DFT results

| Crystal | Symmetry | Case | Method | Remark | Highest zone-center phonon [cm-1] |
|---|---|---|---|---|---|
| VTl2F4 | I4/mmm, #139 | - | HISS | without LO-TO splitting | 460 |
| InAl2NAs2 | Immm, #71 | - | PBEsol | without LO-TO splitting | 385 |
| Sr2AgAuO4 | C2/m, #12 | +1% biaxial strain in the (100) plane | PET-OMat-S (machine-learned potential) | without LO-TO splitting | 533 |
| C2BiO3 | C2/m, #12 | -2.4% biaxial strain in the (100) plane, other dimensions held | HSE06+D3 | without LO-TO splitting | 1909 |
| SbCrF6 | R-3, #148 | - | PET-OMat-S (machine-learned potential) | doubtful: it relaxed to a cell whose proportions differ from the given one's by over 8%; without LO-TO splitting | 542 |
| V2Fe | P-3m1, #164 | at 2.5 GPa | PBEsol | without LO-TO splitting | 322 |
| ordered HgSn0.5Ge0.5P2 | I-4, #82 | - | SevenNet-0 (machine-learned potential) | without LO-TO splitting | 322 |
| NbNi2 | Cmcm | +0.8% biaxial strain in the (001) plane | PBEsol | without LO-TO splitting | 243 |